formula  case  theory  remark  distance between the projectile and the closest atom at time 1.3 fs [Å]  distance between the projectile and the closest atom at time 8.9 fs [Å]  distance between the projectile and the closest atom at time 16.6 fs [Å]  distance between the projectile and the closest atom at time 24.2 fs [Å]  distance between the projectile and the closest atom at time 32.7 fs [Å]  distance between the projectile and the closest atom at time 36.7 fs [Å]
bare TiN(100) surface  one impact of a neutral 15 eV Ar atom, normal incidence, aim offset 0.1 Å from the highest Ti atom, miss distances 0.10 Å from Ti at 0.2 Å depth and 0.10 Å from N at 2.2 Å depth, slab 0 K, depth below the host's highest atom, negative above  r²SCAN molecular dynamics  one trajectory, not a mean  4.27  3.62  2.97  2.32  1.73  1.66